Formula & Symmetry & Theory & Calculated VBM–CBM gap [eV] \\
\hline
Ti$_6$NiAs$_2$ & #189 & DFT-HSE06 & 0.00 \\
CaPdNiP$_2$ & #119 & PBEsol+DMFT & 0.00 \\